Simulation summary

trigonal tantalum gallium nitride Ta₁₀Ga₆N in P3̄1m, No. 162
functional: DFT (r2SCAN)
total DOS at the Fermi energy calculated with SOC: 0.35 per eV per atom

orthorhombic Ti₂TaPd₃ intermetallic in Cmmm, No. 65
functional: DFT (r2SCAN)
total DOS at the Fermi energy calculated with SOC: 0.79 per eV per atom

tetragonal Sn₄SbAs₅ in I4/mmm, No. 139
functional: DFT (r2SCAN)
total DOS at the Fermi energy calculated with SOC: 0.35 per eV per atom

Hf6NiAl2 in P-62m
functional: DFT (r2SCAN)
total DOS at the Fermi energy calculated with SOC: 0.79 per eV per atom
cohesive energy per atom with spin-orbit coupling (SOC): 5.69 eV per atom

cubic strontium zirconium iridium oxide Sr₂ZrIrO₆ in Fm3̄m, No. 225
functional: DFT (r2SCAN)
total DOS at the Fermi energy calculated with SOC: 0.34 per eV per atom

trigonal Pt₆AgZn₁₀ intermetallic in P3̄1m, No. 162
functional: DFT (r2SCAN)
total DOS at the Fermi energy calculated with SOC: 0.32 per eV per atom

orthorhombic La₂Pt₆SiSb in Pmmn, No. 59
functional: DFT (r2SCAN)
total DOS at the Fermi energy calculated with SOC: 0.38 per eV per atom

Pa2Os3Si in R-3m
functional: DFT (r2SCAN)
total DOS at the Fermi energy calculated with SOC: 0.97 per eV per atom